[GGA-PBEsol] InAl2PAs2 (space group Cm): volume = 23.5 Å³ per atom
[PET-MAD-S 1.6 (machine-learned potential)] Pb3CdSe2Te2 (space group R3m): volume = 30.5 Å³ per atom
[r2SCAN meta-GGA] In2AsN (space group P4/mmm): volume = 18.1 Å³ per atom
[PET-OMAD-S (machine-learned potential)] Cu2InGaSe2Te2 (space group C2), -1.5% biaxial strain in the (001) plane: volume = 25.0 Å³ per atom
[GGA-PBEsol] MgC2 (space group C2/m): volume = 11.9 Å³ per atom
[PET-OMat-S (machine-learned potential)] YZn3Co2 (space group Cmmm): volume = 15.6 Å³ per atom
[rVV10] AsCl2Br (space group P1), at 4 GPa: volume = 24.9 Å³ per atom
[DFT-LDA] HfNi2Cu (space group I-4m2): volume = 12.4 Å³ per atom